- WTiSiGe3(100) slab in C2, 10.5 Å film: optB86b-vdW (remark: doubtful: it includes the strain energy of another functional's geometry) surface energy σ 1.61 J m⁻²
- BaSr3Pd2Au in R3m: DFT (r2SCAN) density of electronic states g(E) within roughly 0.4 eV on either side of the Fermi level 0.586 states/eV per atom, energy relative to the composition-weighted average of Sr4Pd2Au and Ba4Pd2Au in their R-3m forms 10.14 meV per atom